Ru_n (n = 6) on bare rutile-phase TiO2(110) (lowest total energy among the structures sampled, no cluster-surface reaction) was studied in DFT-PBEsol (remark: the same calculation in r2SCAN+rVV10 missed its lab check; the intact adatom is only metastable; depends on the slab's thickness), where its energy gain per atom on clustering of isolated adatoms (positive if clustering is favourable) equals 1.95 eV and its reaction energy for cluster(N) → cluster(N−1) + isolated adatom, all adsorbed equals 3.13 eV. Within RPBE, a single C atom adsorbed on clean orthorhombic NiSi(010) (Pnma axes, b shortest) (remark: the same calculation in r2SCAN+rVV10 missed its lab check on barriers; probably depends on the cell's size; the thin slab distorts; the surface is metastable, as it has a lower form) is found to have an activation energy for adatom hopping along the easiest direction of 0.860 eV. Within CCSD(T)//ωB97X-D3(BJ), gaseous ZnCl2(OMe2) (name: dichloro(dimethyl ether)zinc) (remark: not checked against measurements) is found to have a vertical IE of 10.84 eV, an IE_ad of 10.14 eV, an adiabatic electron affinity (optimised anion fragmented but still loosely held together) of 0.48 eV and a VDE of the anionic complex of weakly interacting fragments of 2.56 eV. Within ωB97M-V/C-PCM//B3LYP-D4, the reaction of HCl with Cd(OH)(H2O)2–TeH (model compound for CdTe) that cleaves the Cd–Te linkage in aqueous solution (reactants plus 3 explicit H2O, preformed etchant complex conc. 1 M, incoming group attaches to the metal first) (remark: this method missed its lab check; the metal has fewer neighbors than in many solids, so may react far more easily than its film; the metal may hold too few waters; ωB97M-V's barriers on metals are below measured ones) is found to have a Gibbs free energy barrier at 25 °C (largest rise from the reactants or any preceding minimum) of 61.8 kJ mol⁻¹ and a log10 of the Eyring rate constant per bond (s⁻¹) at 25 °C and 1 M preassociated etchant of 2.0. Within r2SCAN+rVV10, Ca-doped layered hexagonal ZnO (8.33% of cation sites, layers held flat) (Zn44Ca4O48 SQS supercell, one configuration, coherent with wurtzite (0001) at +1% biaxial strain) is found to have an average Bader charge of Zn of 1.30 e, an average Bader charge of Ca of 1.51 e and an average Bader charge of O of -1.32 e. Within harmonic transition-state theory on RPBE//rev-vdW-DF2, the surface step IrCl(CO)3(ads) → IrCl(CO)2(ads) + CO(ads) on Al/Ir-terminated IrAl(110) with a preadsorbed CH3CH(CH2)CH3 coverage of 2.0 nm⁻² (supercell area of 1.02 nm²) (remark: may be too fast, as any rise to the separated fragments isn't counted; further bonds break past the saddle) is found to have a log10 of the reactive uptake coefficient at 300 °C, excluding site blocking by the layer of 0.0. Within r2SCAN+rVV10, Mg,W-codoped polar orthorhombic HfO2 (Pca2₁) with 6.25% Mg and 6.25% W on the cation sites (zero external stress, one Hf28Mg2W2O64 SQS supercell, one domain, index 1 for the long axis and 3 for the polar axis, pointing along P relative to fluorite) is found to have a clamped-ion e33 of 0.60 C m⁻², an internal-strain part of the piezoelectric stress constant e33 of -2.07 C m⁻² and a clamped-ion elastic constant C33 of 455 GPa. Within PBE0-D3(BJ)//ωB97X-D3(BJ), gas-phase dissociative electron capture by PdF(CF3COCHCOCF3) yielding CF3COCHCOCF3⁻ and neutral PdF (hfac: hexafluoroacetylacetonato) (remark: not checked against measurements) is found to have a 0 K thermochemical threshold energy of -1.13 eV. Within PBEsol on rescaled r2SCAN geometries, (110) cleavage of gallium(III) nitride in F-43m, cubic (cleavage across an interplanar gap of 1.59 Å, exposing Ga and N atoms on each side) (remark: not checked against measurements) is found to have an ideal work of separation to form two surfaces relaxed with (1×1) periodicity of 3.88 J/m2, a sum of the unrelaxed surface energies of the two cleavage faces (γ_1 + γ_2) of 4.92 J/m2 and an ideal cleavage strength (rigid separation, estimated at the opening where the r2SCAN stress peaks) of 37.4 GPa. Within DFT-r2SCAN, Co migration by the vacancy mechanism in ZrC in Fm-3m (on C's site, paired with a vacancy of C) (remark: not checked against measurements) is found to have a solute–vacancy binding enthalpy at 0 K (positive when the pair is bound) of 0.18 eV. A Zn atom (bonded to 4 O; 2.89 Å from the defect) at an O vacancy holding one H (charge +1; as H on metal; the missing O was bonded to 3 In and 1 Zn; nearest metals In at 2.1 Å, In at 2.2 Å, Zn at 2.6 Å, In at 2.7 Å and Zn at 2.9 Å) in amorphous 3:1:1 indium-gallium-zinc oxide was studied in LAK on r2SCAN geometries (remark: such values missed their lab check; a learned potential made the glass; the sign means little, as η is near 1), where its C_Q(⁶⁷Zn) equals 20.9 MHz. Within RPBE//rev-vdW-DF2, the reaction NiO(iPr-dad)* → Ni(iPr-dad)* + O* on Ni(111) (iPr-dad: 1,4-diisopropyl-1,4-diazabutadiene) (remark: this method puts whole depositions too far uphill) is found to have a reaction energy with each species adsorbed separately of 0.14 eV. a shorted capacitor of polar (Pca21) Hf0.5Zr0.5O2 (001) between Ta-ended TaN(111) electrodes (8 cation planes thick, ordered alloy, rock-salt TaN strained to fit the film, abrupt single-domain model, polarization counted from cubic fluorite, with 1/2 O added for each outermost cation at its top interface, at the top electrode) was studied in LDA on r2SCAN+rVV10 geometries (remark: the same calculation in r2SCAN+rVV10 missed its lab check; an electrode reconstructed; includes any change in the interface's bonding), where its change in electron Schottky barrier height on polarization reversal (P away from minus toward the electrode) equals -0.38 eV. an N vacancy plus H close to the interface between Al2O3 and the (0001) face of Al0.25Ga0.75N (Al2O3/Al0.25Ga0.75N interface 1, gallium-polar (0001) orientation of the Al0.25Ga0.75N, 1.5 Å into the Al0.25Ga0.75N) was studied in DFT-r2SCAN (remark: one site in one model; one charge is only metastable; includes a wider rearrangement of the stack; its depth differs with its charge; the same calculation in HSE06 missed its lab check), where its ε(0/-1) − E_VBM, Al0.25Ga0.75N equals 3.20 eV, its ε(0/-2) − E_VBM, Al0.25Ga0.75N equals 3.14 eV and its ε(-1/-2) − E_VBM, Al0.25Ga0.75N equals 3.09 eV. Within TASK, substitutional Sn on an Ga site with added H near the amorphous Al2O3/amorphous InGaZnO4 interface (2.5 Å into the a-InGaZnO4 from interface 2) (remark: one site in one model; the glass itself may hold the carrier; includes a wider rearrangement of the stack; the same calculation in HSE06 missed its lab check) is found to have a (+2/0) charge transition level above the VBM of amorphous InGaZnO4 of 2.14 eV. Within rev-vdW-DF2, a heterobilayer with ZrSe2 on top of polar CuBiP2Se6 (cells: √3×√3 on 1×1, rotation: 30°, strained to fit: polar layer, its dipole: away from ZrSe2, its contact side: without Cu) (remark: not checked against measurements; sensitive to the choice of valence shells) is found to have an interlayer E_bind of 19.30 meV Å⁻² and an interlayer spacing d (between the facing atomic planes) of 3.070 Å. One impact of a neutral 5 eV H atom on 1L-WS2 (incidence angle 0°, b = 0.49 Å from the topmost S and b = 1.42 Å from W 1.6 Å below the top, T_slab = 0 K, depth below the uppermost host atom, negative above) was studied in r2SCAN molecular dynamics (remark: one trajectory, not a mean), where its net potential-energy increase ΔE_p after 11.3 fs equals 0.09 eV, its net potential-energy increase ΔE_p after 13.4 fs equals -0.10 eV, its net potential-energy increase ΔE_p after 17.6 fs equals 0.09 eV, its net potential-energy increase ΔE_p after 21.8 fs equals 0.13 eV, its net potential-energy increase ΔE_p after 28 fs equals 0.21 eV and its net potential-energy increase ΔE_p after 32.2 fs equals 0.19 eV. Within RPBE at r2SCAN's lattice, the nitrogen–titanium complex (N_O–Ti_In) in bixbyite indium sesquioxide in Ia-3, cubic (charge +2, C1 symmetry, local vibrational mode: the highest of 2, mainly a stretch of O-N) (remark: its lab check passed, but had no case like this) is found to have a harmonic wavenumber ν̃ of 796 cm⁻¹. Within DFT-HSE06, the nitrogen–nitrogen complex (N_i–N_i) in 2H-aluminum nitride (charge -1, spin 1/2, about C1 symmetry, nucleus: N with 4 Al at 1.82 to 1.95 Å, 2.39 Å from the atom with the most spin) is found to have a N_p↑ − N_p↓ in the atom's PAW sphere of 0.035 electrons. The reaction SiH2Cl* → SiH2* + Cl* (decomposition of an adsorbed fragment; the group's Cl moves to a surface Si atom that is three or more bonds from its site, and its Si atom bonds to a surface Si atom that is two bonds from its site) at the two atoms of one dimer (Si-SiH2Cl and Si-Cl) on otherwise clean silicon (001) surface with 2×1 periodicity and a single germanium atom immediately below the reaction site (2.36 nm² supercell) was studied in HSE06-D3(BJ)//r2SCAN+rVV10 (remark: not checked against measurements; a state with two lone dangling bonds may have a lower, spin-polarized form; the reference surface relaxed to a lower form), where its E_rxn equals -0.51 eV. The carbon–vacancy complex (C_O–V_O) in HZO in Pc, monoclinic (polar orthorhombic phase, Hf and Zr in alternate (001) planes, charge +3, at a 3-fold site of O, C1 symmetry, local vibrational mode: the only one, mainly a stretch of O-C) was studied in DFT-r2SCAN (remark: its lab check passed, but had no case like this), where its Δω_harm (¹²C→¹³C at defect C) equals -25.0 cm⁻¹ and its ¹⁶O → ¹⁸O isotope shift of the harmonic frequency for an O atom 1.41 Å from the defect C atom equals -19.8 cm⁻¹. O adatom on the Ir(211) surface with an initial CO areal density of 9.1 nm⁻² (supercell area of 1.09 nm²) was studied in RPBE//rev-vdW-DF2 (remark: the same calculation in rev-vdW-DF2 missed its lab check on clean surfaces), where its ΔE_f [H2O(g)/H2(g) reference] equals 1.72 eV and its ΔE_ads relative to the clean surface (positive = weaker adsorption) equals 1.64 eV. AlI3 adsorbed on the Al/Ni-terminated (110) surface of NiAl at an acetylacetonate precoverage of 2.4 nm⁻² (1.64 nm² cell, acac: acetylacetonate) was studied in optB88-vdW//rev-vdW-DF2 (remark: the same calculation in rev-vdW-DF2 missed its lab check on clean surfaces; it may split as it lands; the clean surface's cell may differ in width), where its ΔE_ads relative to the clean surface (positive = weaker adsorption) equals 0.46 eV. heavily Cd-doped InAlP2 (P-4m2) with 6.25% substitution on the Al sublattice (6.8×10²⁰ cm⁻³) (long-range-ordered alloy, regularly spaced neutral dopants, constrained to the pristine r2SCAN cell, no SO coupling) was studied in TASK on r2SCAN geometries (remark: the same calculation in HSE06 missed its lab check), where its m*_opt along c (rigid-band model of the undoped host at the same hole density) equals 0.723 mₑ and its hole optical effective mass perpendicular to c from the rigid bands of the pristine host at equal carrier density equals 0.613 mₑ. the antiparallel heterobilayer of CdCl2 (top) and SnSe2 (bottom) at the halfway point of the slide from AbC AcB to AbC BaC (registry given bottom first, anions in caps, strained to a shared lattice constant a) was studied in HSE06-D3(BJ) on r2SCAN+rVV10 geometries (remark: not checked against measurements), where its potential step (top vacuum minus bottom vacuum) equals 57.5 mV. An O atom (bonded to 3 In and 1 Ga at 1.85 to 2.36 Å) (the higher in coupling of 2 such) in a-In-Ga-O (cation ratio In:Ga = 2:1) (pristine structure from quench run 3) was studied in DFT-r2SCAN (remark: such values missed their lab check; a learned potential made the glass; the sign means little, as η is near 1), where its ¹⁷O quadrupolar coupling constant C_Q equals 1.66 MHz and its electric-field-gradient (EFG) asymmetry η equals 0.90. the loss of one F atom from adsorbed Al(CH3)2ClF to the Al/Ru-terminated RuAl(110) surface, leaving Al(CH3)2Cl* and F* was studied in harmonic transition-state theory on rev-vdW-DF2 (remark: this method missed its lab check on barriers; only an estimate, as no saddle converged), where its log10 of the reverse rate constant in s⁻¹ at 300 °C, per site at unit coverages equals 7.5. Within DFT-r2SCAN, a Ga atom (neighbours O at 1.81, 1.82, 1.87 and 1.88 Å; nearest metal Ga at 3.10 Å; 4.89 Å from the defect) at an O vacancy holding one H (charge 0; as H on metal; the missing O was bonded to 2 Ga and 2 Zn; nearest metals Zn at 1.8 Å, Ga at 1.9 Å, Ga at 2.0 Å, Zn at 2.2 Å and Ga at 3.3 Å) in amorphous Ga-Zn oxide (Ga:Zn = 5:1) (remark: a learned potential made the glass; it may ionize in a larger cell; this form is never the stable one in HSE06) is found to have a N_s↑ − N_s↓ in the atom's PAW sphere of 0.009 electrons, a n_p↑ − n_p↓ within the atomic PAW sphere of 0.006 electrons and a net spin of d character in the atom's projector augmented-wave sphere of 0.001 electrons. Al/Zn(0001) (single adatom, B step, triangular microfacet) was studied in RPBE (remark: the same calculation in r2SCAN+rVV10 missed its lab check on barriers; the adatom is metastable, as it's lower once it enters or rearranges the surface), where its activation energy for adatom hopping along the foot of the step equals 0.191 eV, its descent saddle-point energy for the hop mechanism, relative to the upper-edge adsorption site equals 0.493 eV and its descent saddle-point energy for the exchange mechanism, relative to the upper-edge adsorption site equals 0.043 eV. The V_Ta–S complex in tantalum mononitride in P-6m2, hexagonal (S coordination: 2 N, incl. E_f(V_Ta) vs. elemental Ta, S source: S2 gas) was studied in r2SCAN+rVV10 on rescaled r2SCAN geometries (remark: not checked against measurements), where its energy of solution ΔE_sol (ZPE not included) equals 5.74 eV and its dissolution energy with r2SCAN zero-point correction equals 5.77 eV. Within r2SCAN on r2SCAN+rVV10 geometries, an N atom (in C8H20N2OTa; bonded to C and Ta; accepting an H bond from O) of the adsorbed product of the step O-Ta(NtBu)(NEt2)2* + H2O → O-Ta(NtBu)(NEt2)(OH)* + HNEt2 (earlier: Ta(NtBu)(NEt2)3 binds at O-H and loses NEt2 as HNEt2) on La2O3(0001) (hexagonal, hydroxylated, 10.0 OH/nm²) (coverage 0.83 × 10¹⁴ cm⁻²) (remark: one of several forms of this termination; the surface is metastable, as it has a lower form; the product may have lower forms) is found to have a Bader atomic charge q(N) in the electronic ground state of -1.36 e. Ge on P's site in zinc-blende GaP in F-43m (charge 0, spin 1/2, about C1 symmetry, nucleus: P with 4 Ga at 2.36 to 2.39 Å, 3.8 Å from the atom with the most spin) was studied in r2SCAN on HSE06 geometries (remark: sensitive to the k-mesh; the isotropic part lacks core polarization), where its isotropic hfcc a(³¹P) equals 43.5 MHz and its axial hyperfine parameter b of phosphorus-31 (with A∥ = a + 2b) equals 21.6 MHz.